Calculated properties

Q: What does r2SCAN+rVV10 give for a hexagonal wurtzite Al0.67Sc0.33N(0001) slab between the Ti-terminated (111) surfaces of two TiN electrodes shorted together (8 cation planes thick, ordered alloy with zigzag chains of the rarer cation, rock-salt TiN strained to fit the film, abrupt single-domain model, polarized from bottom to top, with one N vacancy in the layer of cation plane 3 from the bottom, one per 55 Å², neutral cell) (remark: not checked against measurements; the electrode is strained by up to 5.6%)?
A: The distance from the vacancy to the nearest Sc atom after relaxation is 2.12 Å and the distance from the vacancy to the nearest Al atom after relaxation is 1.93 Å.